Computed values

We ran PBEsol ΔSCF on r2SCAN geometries on Bi at the Al position in α-Al₂O₃ (charge -2, atom: Al with 6 O at 1.89 to 2.18 Å, 2.8 Å from the defect) (remark: such values missed their lab check, which had only other elements; less sure, as charge may have moved towards the hole) and found that its Al 2p XPS chemical shift relative to the defect-free host is -1.05 eV.